crystal	space group	theory	E$_{form}$ [eV atom⁻¹]
Ta2NbWCo8	P-4m2	DFT-PBEsol	-0.18
Ga$_{2}$AlB$_{2}$P$_{5}$	R3m	DFT-PBEsol	-0.21